LAK run on GaAl3Sb4 (P3m1), point defect Si_Ga, 1 in every 4 substituted (remark: doubtful: it includes the strain energy of another functional's geometry) finished: substitution energy E_sub = 1.74 eV
PET-OMAD-S+D3(BJ) (machine-learned potential) run on Ga3TeSeS (Cm), 2D sheet, 1 layer thick finished: cleaving energy = 0.45 J m-2
r2SCAN run on Pd2Ag5 (P-1), neutral point defect V_Ag (next to 8 Ag and 4 Pd), periodic cell with 28 atoms finished: mean density of states in a window of roughly ±0.4 eV centred on EF = 0.270 states/eV per atom
BEEF-vdW run on Ta2SnSe4 (Cm) finished: mean density of states in a window of roughly ±0.4 eV centred on EF = 0.385 states/eV per atom
r2SCAN run on MgCu6Al (P-6m2), neutral Cu vacancy (site 2 of 2), 24-atom cell finished: average outward displacement of the defect's nearest neighbors = -0.018 Å, maximum host-atom displacement = 0.277 Å
HSE06 run on Ag2In2SiSe6 (Cc), Ga substituting for In (site 1 of 2), 1 in 8 finished: computed widest band gap in the vicinity of the Fermi level = 1.481 eV, computed HOMO-LUMO gap = 1.481 eV [measured: undoped Ag2In2SiSe6 (Cc): optical gap 1.68 eV (single crystal, 300 K)]
HSE06 run on Ti2CAs (R-3m), (11-20) slab, 7.9-Å-thick slab finished: mean density of states in a window of roughly ±0.2 eV centred on EF = 0.269 states/eV per atom
r2SCAN run on Ta2WMo5N8 (P3m1), point defect Bi_Mo (site 2 of 5), 20% Bi-doped (remark: doubtful: a label or description may not fit the structure that was computed) finished: average of the 6 shortest interatomic distances from the doping site = 2.777 Å
LDA run on Sc2Pt2In (P4/mbm), (101) slab, 12.1-Å-thick slab (remark: doubtful) finished: mean density of states in a window of roughly ±0.2 eV centred on EF = 0.697 states/eV per atom
AM05 run on SrMnF6 (R-3m), point defect Cl_F, 1 in every 24 substituted (remark: doubtful: it includes the strain energy of another functional's geometry) finished: substitution energy E_sub = 2.56 eV
HSE06 run on Ba5Sb4 (Cmce) finished: atomic volume = 41.4 A^3/atom
LDA run on Pd8SbSe2 (C2/m), (110) slab, 7.7-Å-thick slab (remark: doubtful: it includes the strain energy of another functional's geometry) finished: E_surf = 1.53 J m-2
r2SCAN run on Sc2Mn2CSi2 (I4/mmm), neutral point defect V_C, periodic cell with 35 atoms (remark: doubtful) finished: average outward displacement of the defect's nearest neighbors = -0.016 Å, maximum host-atom displacement = 0.106 Å
r²SCAN+rVV10 run on NbVMo3 (Cmcm) finished: formation enthalpy = -0.11 eV atom⁻¹
EV93 run on CdInPSe (R3m), (11-20) surface, 10.5 Å film finished: computed smallest direct gap = 1.538 eV
HSE06 run on LaRhGa4SiGe (P4mm) finished: longitudinal sound velocity vl (polycrystalline) = 4.610 km/s, transverse wave speed cT in a polycrystalline solid = 2.331 km/s, θD from the mean sound velocity = 293.6 K
PET-MAD-S 1.6 (machine-learned potential) run on Pb6SSe2Te3 (P1), neutral point defect F_i, supercell size: 24 atoms, reference: pure elements finished: formation enthalpy = -2.95 eV
HISS run on CdCo2F6 (P-31m), (10-10) slab, 13.4-Å-thick slab finished: magnetic moment per atom = 0.67 Bohr magnetons per atom
PET-MAD-S 1.6 (machine-learned potential) run on Ba2PbF6 (Immm), (100) surface, 8.6 Å film finished: E_surf = 0.46 J m-2
HSE06 run on KCuS (P63/mmc), neutral Cu-on-S antisite, 24-atom cell finished: computed widest band gap in the vicinity of the Fermi level = 0.865 eV, computed HOMO-LUMO gap = 0.000 eV
r2SCAN run on Mg2La3Ga9 (C2/m), neutral point defect La_Ga (12-fold site), periodic cell with 28 atoms finished: average outward displacement of the defect's nearest neighbors = 0.118 Å, maximum host-atom displacement = 0.222 Å
r2SCAN run on Ba2ZnHg3Al2Ge2 (C2) finished: mean density of states in a window of roughly ±0.4 eV centred on EF = 0.305 states/eV per atom, E_mix (ref. BaZn2AlGe and BaHg2AlGe, both Imm2) = -17.93 meV per atom
r2SCAN run on AgInSe2 (R-3m), point defect Ge_Ag, 1 in every 7 substituted finished: cell parameter a = 3.977 Å, unit-cell parameter c = 19.79 Å, average of the 6 shortest interatomic distances from the doping site = 2.820 Å, per-atom volume change ΔV/V0 = 0.106 %
PBEsol run on Ti3Pd5 (P4/mmm), Zr substituting for Ti (next to 9 Pd and 5 Ti), 1 in 12 finished: mean density of states in a window of roughly ±0.4 eV centred on EF = 0.745 states/eV per atom